DFT results

C7H7Cl2N (P21/c); r²SCAN+rVV10; closest C–H contact distance 1.08 Å; closest C–N contact distance 1.34 Å; closest C–Cl contact distance 1.82 Å
BaYF6 (P-1, no. 2); r2SCAN meta-GGA; minimum F–F interatomic distance 1.62 Å; closest Y–F contact distance 2.19 Å; closest Ba–F contact distance 2.55 Å
FrAgPaSe3 (Cmcm, no. 63); r²SCAN+rVV10; closest Ag–Se contact distance 2.61 Å; closest Pa–Se contact distance 2.90 Å; closest Fr–Se contact distance 3.67 Å
MnNbVO6 (P21/m); r²SCAN+U; closest V–O contact distance 1.66 Å; closest Nb–O contact distance 1.81 Å; closest Mn–O contact distance 2.04 Å
Rb4DyU3S8 (R-3m, no. 166); r²SCAN+rVV10; closest Dy–S contact distance 2.78 Å; closest U–S contact distance 2.81 Å; closest Rb–S contact distance 3.30 Å
YbInI4 (P2/m, no. 10); r²SCAN+rVV10; closest Yb–I contact distance 3.05 Å; closest In–I contact distance 3.20 Å
BaSr2Ge4 (Immm); r2SCAN meta-GGA; minimum Ge–Ge interatomic distance 2.58 Å; closest Sr–Ge contact distance 3.26 Å; closest Ba–Ge contact distance 3.51 Å
Rb2LaPaTe4 (P2/m); r²SCAN+rVV10; closest Pa–Te contact distance 3.17 Å; closest La–Te contact distance 3.23 Å; closest Rb–Te contact distance 3.60 Å
Ag2Pd3Te8 (C2/m); r²SCAN+rVV10; closest Pd–Te contact distance 2.67 Å; closest Ag–Te contact distance 2.77 Å
Ba2NpO5 (C2/c); r2SCAN meta-GGA; closest Np–O contact distance 1.98 Å; closest Ba–O contact distance 2.62 Å
RhPdGe2 (P2_1/m, no. 11); r2SCAN meta-GGA; closest Rh–Ge contact distance 2.43 Å; closest Pd–Ge contact distance 2.51 Å
Rb4Pr3NpS8 (R-3m, no. 166); r²SCAN+rVV10; closest Np–S contact distance 2.85 Å; closest Pr–S contact distance 2.88 Å; closest Rb–S contact distance 3.33 Å
Zr2TaZn6 (P6/mmm, no. 191); r2SCAN meta-GGA; minimum Zn–Zn interatomic distance 2.43 Å; closest Ta–Zn contact distance 2.88 Å; closest Zr–Zn contact distance 2.92 Å
Y5Mg4Al4 (I4/m, no. 87); r2SCAN meta-GGA; closest Mg–Al contact distance 2.84 Å; closest Y–Al contact distance 3.10 Å
SrAgScTe3 (P2_1/m, no. 11); r²SCAN+rVV10; closest Ag–Te contact distance 2.79 Å; closest Sc–Te contact distance 2.92 Å; closest Sr–Te contact distance 3.31 Å
Rb3Lu(AsO4)2 (P-3m1, no. 164); r2SCAN meta-GGA; closest As–O contact distance 1.65 Å; closest Lu–O contact distance 2.20 Å; closest Rb–O contact distance 2.69 Å